α-quartz SiO<sub>2</sub>(10-10) with a vicinal OH density of 7.6 per nm², band of the bend of OH bonded to Si (6 modes per cell) at the reacting site before the step O-H* + HfCl4 → O-HfCl3* + HCl, slab model with a cell area of 1.3 nm²
functional: rev-vdW-DF2
remark: not checked against measurements
out-of-plane IR intensity per cell: 160 km/mol